Computed values

PtNi3O6 (R3) by r²SCAN+rVV10 → largest on-site spin moment 1.604 μ_B
Ti2Te3 (R-3), neutral Ti monovacancy (VTi) (6-fold site), 30-atom cell, Te-rich by DFT (PBEsol) → ΔEf -0.14 eV
ordered In0.6Al0.4N (R-3m), neutral In monovacancy (VIn) (site 1 of 2), 40-atom cell, from the pure elements by SevenNet-0+D3(BJ) (machine-learned potential) → ΔEf 1.54 eV
V4Fe5Al (P4/mmm), (110) surface plane, 4.0 Å film by DFT (PBEsol) (remark: doubtful) → E_vac − EF 4.73 eV
La3NiSn (P63/mmc) by DFT (r2SCAN) → atomic volume 28.6 A^3/atom
MnFeAl4 (P4/mmm), (101) surface plane, 8.5 Å film by DFT (PBEsol) (remark: doubtful) → E_vac − EF 4.21 eV
Cu6InSn (P-6m2) by DFT (r2SCAN) → density of electronic states g(E) within roughly 0.4 eV on either side of the Fermi level 0.280 states/eV per atom
Y2Fe2CSn2 (C2/m), (010) surface plane, 8.1 Å film by hybrid DFT (HSE06) → calculated Eg 0.00 eV
dialuminum tritelluride (R-3) by DFT (PBEsol) → VRH shear modulus G 23.67 GPa, Hill-averaged Young's modulus 59.38 GPa, C11 84.53 GPa, C12 30.60 GPa, C13 18.07 GPa, C33 65.87 GPa
inverse perovskite Ti3InN, Y at the In position (YIn), 1 in 8 by DFT (r2SCAN) → substitution energy 2.06 eV
Cs2PdH2 (Pnnm), neutral Pd monovacancy (VPd), 30-atom cell, from the pure elements by PET-OMat-S+D3(BJ) (machine-learned potential) → ΔEf 0.71 eV
zircon-type bismuth vanadium tetraoxide, Re at the vanadium position (Re_V), 1 in 6 by DFT (PBEsol) (remark: doubtful: differences from other cells or methods may come from unequal k-meshes, smearings or other settings) → largest on-site spin moment 0.695 μ_B
Nb3Mn2Ru (P4/mmm), W at the Nb position (WNb) (next to 8 Mn and 6 Nb), 1 in 12 by DFT (PBEsol) → density of electronic states g(E) within roughly 0.4 eV on either side of the Fermi level 1.028 states/eV per atom
Sr2LaFeO6 (Fm-3m) by WC (remark: not the ground state) → magnetic moment per atom 0.30 μB/atom
Mn2Fe4GeGa (Amm2) by DFT-LDA → magnetic moment per atom 1.21 μB/atom
CsHgBrICl (P21/m) by r²SCAN+D4 → directional harmonic mean hole mass ⟨1/mh*⟩⁻¹ 1.577 m₀